Simulation summary

We ran r2SCAN on Ge1 Ni8 Si1 Y2 [Immm] (-1% isotropic strain within the (001) plane) and found that its calculated E_gap is 0.00 eV.
When Br6 Ca2 K1 Tl1 [R3] (with the lattice vectors of KTlPb2Br6) is calculated with SCAN, the calculated E_gap is 4.58 eV.
When Ca5 Ni2 S12 Sr3 [R32] (-0.8% isotropic strain within the (11-20) plane) is calculated with r2SCAN, the calculated E_gap is 0.50 eV.
When Co1 Fe3 Si4 [R3] (ε_biax = +3.6% in the (0001) plane, all other strains zero) is calculated with WC, the calculated E_gap is 0.00 eV.
We ran HSE06 on Bi1 P1 [R3m] (at 0.5 gigapascals) (remark: doubtful) and found that its calculated E_gap is 0.25 eV.
When Ba1 La1 Pt1 [P4/nmm] (with the lattice vectors of BaCaPt) is calculated with PBEsol, the calculated E_gap is 0.00 eV.
We ran r²SCAN+D3(BJ) on Cl4 S2 Sc4 Se1 Te1 [Cm] and found that its calculated E_gap is 1.13 eV.
When Na2Lu2SbCl5 [I4/mmm] (at 1 GPa) is calculated with rev-vdW-DF2, the calculated E_gap is 0.19 eV.
We ran r2SCAN on Ga1 Ni2 Y4 Zn1 [R-3m] and found that its calculated E_gap is 0.00 eV.
When O6 Pb2 Sn1 Zr1 [Pmm2] (+1% isotropic strain within the (001) plane) is calculated with HSE06, the calculated E_gap is 3.86 eV.
When Ag3AuCd2Ge2S4Se4 [C2] is calculated with SCAN0, the calculated E_gap is 2.28 eV.
We ran HSE06 on Cd4 Se2 Sn1 Te3 [R3m] and found that its calculated E_gap is 0.00 eV.